Crystal & Space group & Functional & ω$_p$ [eV] & rms electron group velocity at E$_F$ [×10⁵ m/s] & Electrical resistivity times electron MFP [×10⁻¹⁶ Ω m²] & Lowest free-carrier plasma energy [eV] & Largest principal value of ω$_p$ [eV] & ρλ along the most favorable axis [×10⁻¹⁶ Ω m²] \\
\hline
SrNi$_3$Zn$_9$ intermetallic & #12 & DFT (r2SCAN) & 4.45 & 5.36 & 14.4 & 4.07 & 5.04 & 11.9 \\